Calculations on V_OsV_Si in osmium monosilicide (OsSi) (Pm-3m, no. 221) with r2SCAN (remark: not checked against measurements; uses lower magnetic states in which it wasn't relaxed) yield a binding energy (positive if they attract) (Si vacancy and Os vacancy) of -0.23 eV.